[RPBE] S at the 70° (10 -6 -4 1)/(8 -6 -2 -9) asymmetric GB in hcp Ru, lowest arrangement found, 3.97 solute atoms per nm² (remark: not checked against measurements; the solute changed the boundary's structure; a lower structure may exist): ΔE_seg averaged per solute atom, reference most stable site in bulk Ru (negative = bound) = -2.97 eV